Calculated properties

Within r2SCAN, the neutral Vac_{Pd} defect (site 3 of 5) in CuMnPd14 in P4/mmm, No. 123 (32-atom supercell) is found to have a mean radial displacement of the defect's first coordination shell (positive outward) of -0.037 Å and a largest atomic shift in the host crystal of 0.040 Å. The neutral In_{Ir} defect in In3Ir2Mg3Rh in P-62m, No. 189 (27-atom supercell) was studied in r2SCAN, where its mean radial displacement of the defect's first coordination shell (positive outward) equals 0.110 Å and its largest atomic shift in the host crystal equals 0.198 Å. Within r2SCAN, the neutral Vac_{P} defect (site 5 of 7) in ordered Ga0.875Al0.125P0.875As0.125 in Cm, No. 8 (32-atom supercell) is found to have a mean radial displacement of the defect's first coordination shell (positive outward) of -0.120 Å and a largest atomic shift in the host crystal of 0.468 Å. The neutral Vac_{Au} defect in Au4TiZn3 in P4/mmm, No. 123 (32-atom supercell) was studied in r2SCAN, where its mean radial displacement of the defect's first coordination shell (positive outward) equals -0.088 Å and its largest atomic shift in the host crystal equals 0.215 Å.